{"formula": "baddeleyite-type HfO2", "case": "substitutional B impurity at the Hf site (B_{Hf}), at the chemical-potential limit giving the lowest formation energy, Δμ(B) = -4.8 eV, Δμ(Hf) = -9.21 eV (elemental references)", "xc": "r²SCAN with HSE06 band edges + a polaron self-interaction correction", "remark": "not checked against measurements", "formation energy E_f of the defect with charge 0 for a Fermi level at the top of the valence band [eV]": 2.90}
{"formula": "wurtzite GaN alloyed with Be and Si at 16.7% and 16.7% of the cation sites, respectively", "case": "zero pressure, one Ga32Be8Si8N48 SQS", "xc": "r²SCAN+rVV10", "mean Born effective charge of nitrogen at right angles to the c axis [e]": -2.58, "mean Born effective charge of nitrogen parallel to the c axis [e]": -2.70}
{"formula": "AlNi", "sg": "Pm-3m", "case": "self-supporting film (orientation (111), thickness 0.74 nm), 9-layer slab, Al-terminated on both sides", "xc": "PBEsol on rescaled r²SCAN geometries", "DOS at EF [states/(eV atom)]": 0.600}
{"formula": "low-density amorphous InGaZnO4 (5.53 g/cm³)", "case": "O atom (bonded to 1 In, 1 Ga and 1 Zn at 1.87 to 2.05 Å), quenched structure 1, no defects", "xc": "HSE06 on r²SCAN geometries", "remark": "such values missed their lab check; a learned potential made the glass", "¹⁷O quadrupole coupling constant (C_Q) [MHz]": -2.45}
{"formula": "CCl4 adsorbed on the hydroxylated α-Al2O3 (0001) surface (15.3 bridging OH nm⁻²)", "case": "intact molecule, surface coverage 0.73 nm^-2", "xc": "RPBE-D3//r²SCAN+rVV10", "remark": "not checked against measurements", "adsorption energy, defined as E(adsorbate/surface) − E(surface) − E(free adsorbate) [eV]": -0.42}
{"formula": "perovskite SrTiO3", "case": "(001) film at +1% biaxial strain, space group Ima2, pseudocubic axes a ≤ b", "xc": "r²SCAN+rVV10", "remark": "not checked against measurements; the cell is polar, so this may be a frozen ferroelectric's response; omits the quantum motion that keeps real SrTiO3 non-polar", "formal-charge ionic polarization [μC/cm2]": 17.2}
{"formula": "theta-Ga2Cu", "xc": "r²SCAN + Boltzmann transport", "remark": "this method missed its lab check", "ρph along the a axis at 295 K [uOhm cm]": 6.40, "c-axis phonon-limited resistivity at 295 K [uOhm cm]": 9.32, "directionally averaged electron-phonon resistivity at 295 K [uOhm cm]": 7.15}
{"formula": "Ti2N", "sg": "P4_2/mnm", "case": "bound C–vacancy pair, with the vacancy on the Ti site,, relative to the vacancy-free host, C adjacent to 6 Ti and 1 N, CH4 as C source and H2 as by-product, pure Ti as reservoir for the removed Ti", "xc": "DFT (r2SCAN)", "remark": "not checked against measurements", "dissolution energy neglecting zero-point vibrations [eV]": 4.44, "E_sol (with ZPE) [eV]": 3.89}